Crystal & Symmetry & Case & Method & Remark & Result \\
\hline
RhLa$_6$Sb$_2$ & No. 157 & neutral Rh interstitial (Rh$_{i}$), periodic cell with 27 atoms & DFT-PBEsol & - & N(E) within ~0.4 eV of E$_F$ 1.019 states/eV per atom \\
HfGeTe & - & (100) film, about 10 Å thick, with Si for the outermost Ge & DFT-r2SCAN & - & vacuum work function 4.5 eV \\
SrAuP & P-6m2 & - & DFT-PBEsol & - & volume 22 Å³/atom \\
Zr5AgSn3 & P63/mcm & Au substituting for Ag, 1 in 4 & r2SCAN+SOC & - & N(E) within ~0.4 eV of E$_F$ 0.691 states/eV per atom \\
MgYPd2 & P4/mmm & Sn substituting for Mg, 1 in 8 & r2SCAN+SOC & doubtful: it includes the strain energy of another functional's geometry & substitutional energy 0.2 eV \\
V5RhPt4 & P4/mmm & Zn substituting for Pt (site 1 of 2), 12.5% Zn & DFT-PBEsol & - & N(E) within ~0.4 eV of E$_F$ 0.937 states/eV per atom \\
Sn$_4$Fe(101) & No. 124 & 8.5 Å thick layer & DFT-PBEsol & - & calculated energy gap 0.0 eV \\
SrSiAs2 & - & (110) film, about 10 Å thick (on the ordered crystal's own axes), with Bi for the outermost As & HSE12 & - & calculated E$_g$^dir 1.776 eV \\
LiBC4N4 & P-43m & Zn substituting for B, 1 in 4 & DFT-PBEsol & - & net μ$_{spin}$ per cell 1 μ_B; highest spin moment of any atom 0.105 μ_B \\
InY$_5$Se$_4$(100) & No. 87 & 9.2 Å thick layer & DFT-HSE06 & - & calculated energy gap 0.0 eV \\
CuAsF$_5$ & No. 15 & two-dimensional crystal, layer number N = 1 & HSE06+D3 & not the ground state & electron affinity χ 5.7 eV \\
Ta2W2MoS10 & Cm & sheet, 1 layer & HSE06+D3(BJ) & - & calculated energy gap 0.6 eV \\
Pb8SSe6Te & Cmmm & neutral Pb vacancy (next to 1 S and 5 Se), 32-atom cell, from the pure elements & PET-OMat-S (machine-learned potential) & - & defect formation energy 1.9 eV \\
VTiCl$_6$ & No. 12 & Cd-on-vanadium substitution (Cd$_{V}$), 1 in every 4 substituted & DFT-r2SCAN & doubtful: it includes the strain energy of another functional's geometry & substitutional energy 1.6 eV \\
InNi$_2$Pu$_2$ & No. 127 & - & v2-sregTM & not the ground state & magnetization M 2.0 μ_B/atom \\
ScSe & P-6m2 & - & DFT-PBEsol & - & N(E) within ~0.2 eV of E$_F$ 1.361 states/eV per atom; mean Fermi speed 2.311 10⁵ m/s \\
Zn$_2$CdSe$_3$ & No. 156 & - & PET-OMAD-S (machine-learned potential) & - & volume 24 Å³/atom \\
Hf2TaIr & P4/mmm & (110) surface, 6.9 Å film & HSEsol & doubtful: it includes the strain energy of another functional's geometry & surface energy σ 2.3 J/m^2 \\
FePt3Ni3 & R3m & - & PET-OMat-S (machine-learned potential) & without LO-TO splitting & highest phonon wavenumber at q = 0 (without LO–TO splitting) 273 cm⁻¹ \\
Ta2W9Mo & P-3m1 & (10-10) surface, 3.9 Å film & r2SCAN+D3(BJ)-ATM & - & vacuum work function 4.3 eV \\
Nb$_2$Cs$_5$S$_4$Br$_9$ & No. 71 & neutral Nb interstitial (Nb$_{i}$), 40-atom cell, chemical potentials of the pure elements & DFT-PBEsol & - & defect formation energy 0.5 eV \\
Ca$_3$Sr$_4$ & No. 139 & - & DFT-HSE06 & - & N(E) within ~0.2 eV of E$_F$ 1.221 states/eV per atom \\
SnCu$_2$Te$_3$ & No. 8 & Ag-on-Cu substitution (Ag$_{Cu}$), 1 in every 10 substituted & DFT-r2SCAN & - & substitutional energy 0.1 eV \\
AlCrZnS$_4$ & No. 74 & neutral antisite Al on the Zn sublattice (Al$_{Zn}$), 28-atom cell, chemical potentials of the pure elements & DFT-PBEsol & - & defect formation energy -0.1 eV \\
paolovite (SnPd$_2$) & - & Pb-on-Sn substitution (Pb$_{Sn}$), 1 in every 8 substituted & DFT-HSE06 & - & N(E) within ~0.4 eV of E$_F$ 0.280 states/eV per atom \\
In$_3$Pd$_2$ & No. 164 & Nb-on-Pd substitution (Nb$_{Pd}$), 1 in every 12 substituted & mBEEF & - & N(E) within ~0.4 eV of E$_F$ 0.358 states/eV per atom \\
Al$_2$Zn$_3$Se$_6$ & No. 146 & Bi-on-Se substitution (Bi$_{Se}$) (site 1 of 4), 1 in every 24 substituted & DSH & doubtful: the k-mesh, or the interpolation on it, may be too coarse & calculated maximum bandgap in the neighbourhood of the Fermi energy 1.639 eV \\
hexagonal tungsten mononitride & No. 187 & Cr-on-W substitution (Cr$_{W}$), 1 in every 18 substituted & DFT-HSE06 & doubtful & substitutional energy -2.1 eV \\
CrMoBa$_2$O$_6$ & No. 225 & Al-on-Mo substitution (Al$_{Mo}$), 1 in every 4 substituted & DFT-HSE06 & - & N(E) within ~0.4 eV of E$_F$ 0.068 states/eV per atom; DOS spin polarization near E$_F$ -99.13 %; net μ$_{spin}$ per cell 11 μ_B; highest spin moment of any atom 2.537 μ_B \\
potassium calcium chloride & No. 63 & neutral Ca vacancy (V$_{Ca}$), periodic cell with 30 atoms & DFT-PBEsol & doubtful: the cell, or its vacuum, may be too small for this result & calculated maximum bandgap in the neighbourhood of the Fermi energy 4.523 eV; calculated gap between the highest occupied and lowest unoccupied levels 0.408 eV \\
Mo$_2$NbTa$_3$(110) & No. 123 & 9.1 Å thick layer & vdW-DF-cx & - & N(E) within ~0.2 eV of E$_F$ 0.990 states/eV per atom \\
Cu$_2$AgInTiSe$_4$ & P-42m & - & DFT-PBEsol & doubtful & ⟨ε$_∞$⟩ 9.870; long-wavelength index of refraction (isotropic average) 3.142 \\